Computed values

- La3Sc in Imm2: DFT-PBEsol density of states within about 0.2 eV of the Fermi level 1.718 states/eV per atom, mean Fermi velocity 2.158 10⁵ m/s
- Pt2Mo-type VNi2(0 1 0), 5.3 Å film: DFT (LDA) density of states within about 0.2 eV of the Fermi level 1.698 states/eV per atom
- LiZn in Pm-3m, (110) surface, 4.3 Å film: PBE+D3 density of states within about 0.2 eV of the Fermi level 0.556 states/eV per atom
- YCl (yttrium monochloride) in R-3m, rhombohedral, two-dimensional crystal, 2 layers: DFT (LDA) density of states within about 0.2 eV of the Fermi level 1.754 states/eV per atom
- B2 TmZn(1 1 0), 4.9 Å film: WC density of states within about 0.2 eV of the Fermi level 5.751 states/eV per atom, spin polarisation near the Fermi level -86.71 %, largest spin moment on one atom 1.190 μB
- fcc copper(1 1 0), 7.6 Å film: DFT-PBEsol (remark: doubtful) density of states within about 0.2 eV of the Fermi level 0.404 states/eV per atom
- 4H-elemental silver(0001), 16.4 Å film: DFT (LDA) density of states within about 0.2 eV of the Fermi level 0.291 states/eV per atom
- Cu5Zn2(11-20) in R-3m, rhombohedral, 3.9 Å film: DFT-PBE density of states within about 0.2 eV of the Fermi level 0.381 states/eV per atom
- fcc zirconium: DFT-PBEsol density of states within about 0.2 eV of the Fermi level 1.428 states/eV per atom, mean Fermi velocity 5.079 10⁵ m/s
- PdSi (palladium monosilicide), thin (001)-oriented layer, about 12 Å thick: DFT (r2SCAN) density of states within about 0.2 eV of the Fermi level 0.380 states/eV per atom
- ZrSi2 (zirconium disilicide) in Fddd, orthorhombic, (0 0 1) slab, 11.2 Å film: DFT (r2SCAN) density of states within about 0.2 eV of the Fermi level 0.432 states/eV per atom
- PtAuSn8 in C222, orthorhombic: DFT-PBEsol density of states within about 0.2 eV of the Fermi level 0.391 states/eV per atom